Computed values

| formula | space group | system | functional | remark | result | measured |
|---|---|---|---|---|---|---|
| Ru3Ni | Pmm2 | +1.5% biaxial strain in the (001) plane, other dimensions held | vdW-DF-cx | - | mean density of states in a window of roughly ±0.2 eV centred on E_F 1.059 states/eV per atom; average Fermi velocity 3.447 10⁵ m/s | - |
| SnMoS2Te2 | P-3m1 | in the ZrSnS2Te2 lattice | PBEsol | doubtful | mean density of states in a window of roughly ±0.2 eV centred on E_F 0.581 states/eV per atom | - |
| AsBi3Se2Te4 | Imm2 | - | MS-PBEl | - | mean density of states in a window of roughly ±0.2 eV centred on E_F 0.572 states/eV per atom | - |
| Pt2Ca3Sr2 | C2/m | - | r²SCAN | - | mean density of states in a window of roughly ±0.2 eV centred on E_F 0.407 states/eV per atom; G_Hill 15.36 GPa; aggregate Young's modulus Y (VRH) 39.35 GPa; isotropic Poisson ratio (VRH) 0.281; isotropic aggregate V_P 3.120 km s⁻¹; v_t (polycrystal) 1.721 km s⁻¹ | - |
| RhCuAl | Fmmm | - | PBEsol | - | mean density of states in a window of roughly ±0.2 eV centred on E_F 0.375 states/eV per atom | - |
| NiCoV2Si2 | P-4m2 | - | PBEsol | - | mean density of states in a window of roughly ±0.2 eV centred on E_F 1.077 states/eV per atom; maximum spin magnetic moment on a single atom 0.149 Bohr magnetons | - |
| FeCr4 | I4/m | - | BLYP | - | mean density of states in a window of roughly ±0.2 eV centred on E_F 1.101 states/eV per atom; spin polarization near E_F 26.14 %; maximum spin magnetic moment on a single atom 1.502 Bohr magnetons | - |
| Ag6TiY2 | P6/mmm | - | HISS | - | mean density of states in a window of roughly ±0.2 eV centred on E_F 0.689 states/eV per atom | - |
| ordered Ta0.5Nb0.5N | P-3m1 | - | MS-B86bl | - | mean density of states in a window of roughly ±0.2 eV centred on E_F 0.259 states/eV per atom; average Fermi velocity 4.427 10⁵ m/s | - |
| WPBi | I4/mmm | - | SCAN+rVV10 | - | mean density of states in a window of roughly ±0.2 eV centred on E_F 0.476 states/eV per atom | - |
| Pb4AlAu3Sr2 | P-4m2 | - | LDA | - | mean density of states in a window of roughly ±0.2 eV centred on E_F 0.398 states/eV per atom | - |
| WPbS2Se2 | C2/m | - | r2SCAN+rVV10 | - | mean density of states in a window of roughly ±0.2 eV centred on E_F 0.385 states/eV per atom | - |
| PtWS4 | R-3m | on the lattice of PtWSe4 | rev-vdW-DF2 | - | mean density of states in a window of roughly ±0.2 eV centred on E_F 0.264 states/eV per atom | - |
| TaHf2C2 | R-3m | on the lattice of TaV2C2 | r2SCAN+rVV10 | - | mean density of states in a window of roughly ±0.2 eV centred on E_F 0.371 states/eV per atom | - |
| ZnAu6La2 | P-3m1 | - | HISS | - | mean density of states in a window of roughly ±0.2 eV centred on E_F 0.351 states/eV per atom | - |
| Ta5WCo4 | P4/mmm | - | r²SCAN | - | mean density of states in a window of roughly ±0.2 eV centred on E_F 1.042 states/eV per atom | - |
| V2PdSi2 | P4/mbm | -2.25% biaxial strain in the (001) plane | r2SCAN+rVV10 | - | mean density of states in a window of roughly ±0.2 eV centred on E_F 0.828 states/eV per atom | - |
| NiCo2Nb3Si3 | P3m1 | - | PBEsol+SOC | - | mean density of states in a window of roughly ±0.2 eV centred on E_F 0.459 states/eV per atom | - |
| ordered HgMnSe0.5Te1.5 | P3m1 | - | WC | - | mean density of states in a window of roughly ±0.2 eV centred on E_F 0.066 states/eV per atom; spin polarization near E_F 33.20 %; maximum spin magnetic moment on a single atom 4.257 Bohr magnetons | - |
| TaHf2TiSi4 | Pmmm | - | PBEsol | - | mean density of states in a window of roughly ±0.2 eV centred on E_F 0.514 states/eV per atom | - |
| Mn2FeSi2 | Immm | in the FeTi2Si2 lattice | r²SCAN | - | mean density of states in a window of roughly ±0.2 eV centred on E_F 0.490 states/eV per atom; spin polarization near E_F -0.09 %; G_Hill 29.19 GPa; aggregate Young's modulus Y (VRH) 75.11 GPa; maximum spin magnetic moment on a single atom 3.587 Bohr magnetons; isotropic Poisson ratio (VRH) 0.287 | - |
| nickel(III) oxide (Ni2O3) | R-3m | under 4.5 GPa | rev-vdW-DF2 | - | mean density of states in a window of roughly ±0.2 eV centred on E_F 0.404 states/eV per atom | - |
| FeNi2Ge | Fm-3m | - | PBEsol | - | mean density of states in a window of roughly ±0.2 eV centred on E_F 0.827 states/eV per atom; average Fermi velocity 3.358 10⁵ m/s; spin polarization near E_F -44.03 %; maximum spin magnetic moment on a single atom 2.677 Bohr magnetons | - |
| Cu2UGe2 | P4/nmm | - | r²SCAN | doubtful: the cells may be in different spin or electronic states, so their differences needn't come from the stated change | mean density of states in a window of roughly ±0.2 eV centred on E_F 0.698 states/eV per atom; spin polarization near E_F 51.66 %; maximum spin magnetic moment on a single atom 2.466 Bohr magnetons | Cu2UGe2 (ThCr2Si2 type, I4/mmm): ordered moment 1.6 μB (for U) |
| HgPbSe2 | Amm2 | - | SCAN | - | mean density of states in a window of roughly ±0.2 eV centred on E_F 0.319 states/eV per atom; average Fermi velocity 4.115 10⁵ m/s | - |
| AgZrGe2 | P4/nmm | - | WC | doubtful | mean density of states in a window of roughly ±0.2 eV centred on E_F 0.463 states/eV per atom | - |
| ZnIr3V2 | P4/mmm | under 1.5 GPa | LDA | - | mean density of states in a window of roughly ±0.2 eV centred on E_F 0.890 states/eV per atom | - |
| PdVTe4 | Cm | - | optB88-vdW | - | mean density of states in a window of roughly ±0.2 eV centred on E_F 0.595 states/eV per atom; spin polarization near E_F 33.65 %; maximum spin magnetic moment on a single atom 1.135 Bohr magnetons | - |
| Bi2InAu2 | P21/m | - | PBEsol | doubtful | mean density of states in a window of roughly ±0.2 eV centred on E_F 0.357 states/eV per atom | - |
| Ni3Ru3Ge2Si2 | Cm | - | r²SCAN | - | mean density of states in a window of roughly ±0.2 eV centred on E_F 0.659 states/eV per atom | - |
| SnTi3 | Pm-3m | sheared by +3.38% between the [110] and [001] axes | MS2 | - | mean density of states in a window of roughly ±0.2 eV centred on E_F 1.297 states/eV per atom; energy relative to the unstrained structure 6.819 meV/atom; shearing stress 3.342 GPa | - |
| Sn2Ge3C | P3m1 | - | r2SCAN+SOC | - | mean density of states in a window of roughly ±0.2 eV centred on E_F 0.082 states/eV per atom | - |